DFT results

Calculations on YInGa2O6 (P-3m1) with PBE yield a hole mass (harmonic mean over directions) of 1.978 m_e.
In experiments on CoPt (tetragonal, P4/mmm), the saturation moment per atom is 1.18 μB. With PBEsol, we obtain for CoPt (#194) (spins antiparallel between neighbouring (0001) planes) a net magnetic moment of 0.00 μB/atom.
With PBE, we obtain for In₂V₂O₃S₃ (#5) a volume of 17.1 Å³/atom.
Calculations on Al₂PAs (#156) with r2SCAN yield a computed smallest direct gap of 2.360 eV.